We ran r2SCAN+rVV10 on Na3Ca2PaSe6 in C2/m and found that its shortest Pa–Se distance is 2.78 angstrom, its shortest Ca–Se distance is 2.93 angstrom and its shortest Na–Se distance is 2.97 angstrom.
We ran r2SCAN+U on F$_5$SrV in P2$_1$/c and found that its shortest V–F distance is 1.88 angstrom and its shortest Sr–F distance is 2.45 angstrom.